{"compound": "single-layer α-In2Se3-structured In2S2Se with atomic planes S/In/S/In/Se from the bottom up", "system": "reversed polarity (4-fold metal at top), cell clamped to the polar one (4-fold metal at bottom)", "method": "r²SCAN+rVV10", "remark": "not checked against measurements", "energy measured from that of the polar configuration [meV per 5-atom cell]": -1.00, "voltage of the top-side vacuum with respect to the bottom-side vacuum [V]": 1.727}